With HSE, we obtain for an O vacancy near the interface of the (001) face of monoclinic HfO₂ on amorphous SiO₂ (4.8 Å deep in the a-SiO₂ layer measured from interface 1, bonded to 2 Si) (remark: one site in one model; shallow levels aren't counted) a stable charge q for E_F at the VBM of monoclinic HfO₂ of 2 e and a charge state of lowest formation energy, Fermi level at the CBM of monoclinic HfO₂ of 0.00 e.